DFT results

three-coordinate oxygen vacancy neighboring tantalum and aluminum in HfO2 at a relative chemical potential Δμ(O) of −2 eV by r2SCAN (Freysoldt) => thermal depth of the first trapped electron 1.43 eV, optical ionization energy of the first trapped electron 2.71 eV, U (correlation energy) 0.110 eV, EB 0.753 eV